Computed values

Formula  Symmetry  System  Functional  Remark  Density of electronic states g(E) within roughly 0.4 eV on either side of the Fermi level [states/eV per atom]
WZr2SnSe8  P3m1, trigonal  on the lattice of SnZr2WS8  optB88-vdW  -  0.262
Al10CoW  R-3, rhombohedral  -  LAK  doubtful  0.430